With r²SCAN+D3(BJ), we obtain for CdMg2Se4Zn (No. 8) a hole mass (harmonic mean over directions) of 0.454 m_e.
Calculations on Cl substituting for Se (site 4 of 7) in Hf4Se7Te (P3m1) (1 in 21) with r²SCAN+D3(BJ) yield a lattice constant a of 3.754 Å, a lattice constant c of 25.16 Å, a mean distance from the doped site to its 3 nearest neighbours of 2.704 Å and a change in volume per atom of -0.573 %.
Calculations on CoPtReV (No. 10) with r2SCAN yield a density of states within about 0.4 eV of the Fermi level of 0.719 states/eV per atom, a shear modulus (Hill average) of 160.0 GPa, a Young's modulus (Hill average) of 407.7 GPa, a Poisson's ratio (Hill average) of 0.274, a longitudinal speed of sound in a polycrystal of 5.745 km/s and a transverse speed of sound in a polycrystal of 3.205 km/s.
Calculations on Ga_Cd in CdMgO4Zn2 (No. 82) (1/5 substitution) with HSE06 yield a calculated widest gap near the Fermi level of 2.326 eV and a calculated gap between filled and empty levels of 0.000 eV.
Calculations on the (001) surface of CsAgCl2 (P4/nmm) (9.7 Å film) with HSE06 yield a mean distance to the nearest neighbour of 2.856 Å, a distance between the film's outermost nuclei of 7.032 Å and a shortest distance between two atoms of 2.516 Å.
With PBEsol, we obtain for the CaGe3V(10-10) surface (No. 194) (slab thickness = 5.3 Å) a work function of 4.14 eV.
Calculations on neutral V_Co (site 2 of 2) in Co4Ni3Pt (No. 51) (cell size N_atoms = 32) with r²SCAN+rVV10 yield a density of states within about 0.4 eV of the Fermi level of 0.817 states/eV per atom, a spin polarisation near the Fermi level of -66.63 %, a net spin moment of the cell of 39.37 μB and a largest spin moment on one atom of 2.114 μB.
With HSEsol, we obtain for a (110)-cut slab of AgAuMg2 (~9 Å thick, outermost Ag replaced by Pd) a calculated band gap of 0.00 eV.
With HSE06, we obtain for a nanosheet of HfPtS6Sn an electron affinity of 4.69 eV.
Calculations on RuIrCuAl (P4mm) with r²SCAN+D3(BJ) yield a formation energy of -0.21 eV/atom.
With MACE-MPA-0 (machine-learned potential), we obtain for AuGa3Y3Zn2 (No. 189) a bulk modulus of 80 GPa.
With HSE06, we obtain for BaCaGe2Ni4 (No. 187) a density of states within about 0.2 eV of the Fermi level of 0.501 states/eV per atom.